DFT results

Crystal, Space group, System, Method, Remark, Result, measured
Ag2La, "I4/mmm, No. 139", -, MS2, -, density of states N(E) averaged over approximately EF ± 0.2 eV 0.619 states/eV per atom; mean carrier speed at the Fermi energy 4.977 10⁵ m/s, -
GaIn2Zr, "I4/mmm, No. 139", -, TPSS, -, density of states N(E) averaged over approximately EF ± 0.2 eV 0.311 states/eV per atom; mean carrier speed at the Fermi energy 7.048 10⁵ m/s, -
cubic Heusler GaMn3, -, -, HSE12s, not the ground state, density of states N(E) averaged over approximately EF ± 0.2 eV 0.425 states/eV per atom; spin polarization around the Fermi energy -57.50 %; highest spin moment of any atom 4.489 μ_B, "GaMn3 (D0_22, I4/mmm): ordered moment = 3.29 μB (for Mn, 2b site, total magnitude, tilted 21 deg from c-axis, neutron diffraction)"
Ba2CuIr, "R3m, No. 160", -, DFT (r2SCAN), -, density of states N(E) averaged over approximately EF ± 0.2 eV 0.477 states/eV per atom; mean carrier speed at the Fermi energy 2.977 10⁵ m/s; unscreened plasma energy averaged over polarisation directions 2.127 eV; in-plane Drude plasma frequency 1.855 eV; c-axis unscreened plasma energy 2.586 eV; direction-averaged resistivity scaling figure of merit (ρ0λ) 48.38 10⁻¹⁶ Ω m², -
CuNiZn, "Imma, No. 74", -, DFT (PBEsol), -, density of states N(E) averaged over approximately EF ± 0.2 eV 0.568 states/eV per atom; shear modulus (VRH average) 47.70 GPa; isotropic Young's modulus in the Voigt–Reuss–Hill (VRH) scheme 129.5 GPa; unscreened plasma energy averaged over polarisation directions 5.699 eV; direction-averaged resistivity scaling figure of merit (ρ0λ) 8.095 10⁻¹⁶ Ω m²; polycrystalline Poisson's ratio ν (Hill average) 0.358, -
CdI4Nb, "C2/m, No. 12", -, rev-vdW-DF2, -, density of states N(E) averaged over approximately EF ± 0.2 eV 0.756 states/eV per atom, -
AsGe5Ta3, "C2, No. 5", -, DFT (r2SCAN), -, density of states N(E) averaged over approximately EF ± 0.2 eV 0.302 states/eV per atom, -
As2BaHf, "R-3m, No. 166", -, DFT-LDA, -, density of states N(E) averaged over approximately EF ± 0.2 eV 0.191 states/eV per atom; mean carrier speed at the Fermi energy 6.080 10⁵ m/s, -
La3MgN, "P4/mmm, No. 123", -, hybrid DFT (HSE06), -, density of states N(E) averaged over approximately EF ± 0.2 eV 0.859 states/eV per atom, -
PdRuZr4, "P4/mmm, No. 123", -, DFT (r2SCAN), -, density of states N(E) averaged over approximately EF ± 0.2 eV 0.765 states/eV per atom; unscreened plasma energy averaged over polarisation directions 4.074 eV; in-plane Drude plasma frequency 4.469 eV; c-axis unscreened plasma energy 3.141 eV; direction-averaged resistivity scaling figure of merit (ρ0λ) 12.19 10⁻¹⁶ Ω m²; basal-plane ρλ 10.45 10⁻¹⁶ Ω m², -
AgBaZn2, "R3m, No. 160", -, PBEsol+SOC, -, density of states N(E) averaged over approximately EF ± 0.2 eV 0.591 states/eV per atom; mean carrier speed at the Fermi energy 5.432 10⁵ m/s, -
NSc2, "P-3m1, No. 164", -, DFT (r2SCAN), -, density of states N(E) averaged over approximately EF ± 0.2 eV 0.896 states/eV per atom; mean carrier speed at the Fermi energy 2.488 10⁵ m/s, -
Hg5S4Se, "I4/mmm, No. 139", -, hybrid DFT (HSE06), -, density of states N(E) averaged over approximately EF ± 0.2 eV 0.259 states/eV per atom, -
Ta2Au2In, I4/mmm, on the lattice of Ta2Rh2In, BEEF-vdW, -, density of states N(E) averaged over approximately EF ± 0.2 eV 0.934 states/eV per atom, -
AlCY, "Cmcm, No. 63", -, AM05, -, density of states N(E) averaged over approximately EF ± 0.2 eV 0.137 states/eV per atom, -
Ag3AsSe4, "P-43m, No. 215", -2.4% equibiaxial strain in (111), PBEsol+SOC, -, density of states N(E) averaged over approximately EF ± 0.2 eV 0.418 states/eV per atom, -
Sc6Ga2N, Fm-3m, -0.5% biaxial strain in the (001) plane, DFT (PBEsol), -, "density of states N(E) averaged over approximately EF ± 0.2 eV 0.811 states/eV per atom; energy difference ΔE with respect to the unstrained lattice 0.449 meV atom⁻¹; average in-plane normal stress (+ tensile, − compressive) -0.835 GPa", -
RhRu7, "Cmm2, No. 35", -, optB88-vdW, -, density of states N(E) averaged over approximately EF ± 0.2 eV 0.836 states/eV per atom, -
HfNi, "P4/nmm, No. 129", -, SOGGA, -, density of states N(E) averaged over approximately EF ± 0.2 eV 1.149 states/eV per atom; mean carrier speed at the Fermi energy 2.008 10⁵ m/s, -
ScLa, P-6m2, -, DFT-LDA, -, density of states N(E) averaged over approximately EF ± 0.2 eV 1.884 states/eV per atom; mean carrier speed at the Fermi energy 2.249 10⁵ m/s, -
GeMoPd, "P-62m, No. 189", -, DFT-LDA, -, density of states N(E) averaged over approximately EF ± 0.2 eV 0.846 states/eV per atom, -
Cu2GaIr, "P4/mmm, No. 123", -, DFT (r2SCAN), -, density of states N(E) averaged over approximately EF ± 0.2 eV 0.269 states/eV per atom; mean carrier speed at the Fermi energy 6.623 10⁵ m/s, -
Hf2RuZn, "P4/mmm, No. 123", -, DFT (r2SCAN), -, density of states N(E) averaged over approximately EF ± 0.2 eV 0.299 states/eV per atom; mean carrier speed at the Fermi energy 4.007 10⁵ m/s; unscreened plasma energy averaged over polarisation directions 3.015 eV; in-plane Drude plasma frequency 2.880 eV; c-axis unscreened plasma energy 3.269 eV; direction-averaged resistivity scaling figure of merit (ρ0λ) 27.98 10⁻¹⁶ Ω m², -
MoNi, "Pmma, No. 51", "[001], [100] shear strain component = +4.5%", DFT-LDA, -, density of states N(E) averaged over approximately EF ± 0.2 eV 0.903 states/eV per atom; mean carrier speed at the Fermi energy 3.230 10⁵ m/s, -
CrFeMn2Zr2, "C2/m, No. 12", -, r2SCAN+rVV10, doubtful, density of states N(E) averaged over approximately EF ± 0.2 eV 0.652 states/eV per atom; spin polarization around the Fermi energy 35.19 %; highest spin moment of any atom 3.055 μ_B, -
LaCo2Ge2, I4/mmm, -, r2SCAN+SOC, -, density of states N(E) averaged over approximately EF ± 0.2 eV 0.702 states/eV per atom, -
C4Nb3Zr, "Pm-3m, No. 221", -, optB88-vdW, -, density of states N(E) averaged over approximately EF ± 0.2 eV 0.354 states/eV per atom, -
MnSe2 (manganese diselenide), "P63/mmc, No. 194", -, DFT (PBEsol), not the ground state; doubtful, density of states N(E) averaged over approximately EF ± 0.2 eV 0.601 states/eV per atom, -
IrLu, "P63/mmc, No. 194", +2.4% [0001] uniaxial strain, DFT-LDA, -, density of states N(E) averaged over approximately EF ± 0.2 eV 0.923 states/eV per atom; mean carrier speed at the Fermi energy 3.329 10⁵ m/s, -
Ta5NbC4, P4/m, -, DFT-LDA, -, density of states N(E) averaged over approximately EF ± 0.2 eV 0.426 states/eV per atom, -
ZrPdGeSi, Pmn21, -, r2SCAN+SOC, -, density of states N(E) averaged over approximately EF ± 0.2 eV 0.241 states/eV per atom, -
Zr2VIn, P4/mmm, on the lattice of Zr2TaIn, DFT (r2SCAN), -, density of states N(E) averaged over approximately EF ± 0.2 eV 0.586 states/eV per atom; mean carrier speed at the Fermi energy 3.136 10⁵ m/s; spin polarization around the Fermi energy -55.30 %; highest spin moment of any atom 2.167 μ_B, -